Simulation summary

TASK predicts that As on Si's site near the interface of SiO2 on Si(001) (model 3) (site in the amorphous SiO₂ film, 1.6 Å off interface 2, CN = 4 (O)) (remark: one site in one model; shallow levels aren't counted) has a stable charge state q for EF = EV (Si) of 1 e and a defect charge state with the Fermi level at the Si conduction band edge of -1 e. HISS predicts that a Si vacancy with added H near the interface of HfO2/SiO2 on Si(001) (3.0 Å beneath the top (001) surface of Si in contact with SiO₂, interface 1) (remark: one site in one model; shallow levels aren't counted) has a stable charge state q for EF = EV (Si) of 1 e and a defect charge state with the Fermi level at the Si conduction band edge of -1 e. r2SCAN gives S_Si in the vicinity of the Si₄O₅N₂/Si(001) interface (in the silicon, 2.9 Å away from interface 1) (remark: one site in one model; shallow levels aren't counted) a stable charge state q for EF = EV (Si) of 2 e and a defect charge state with the Fermi level at the Si conduction band edge of 0.00 e.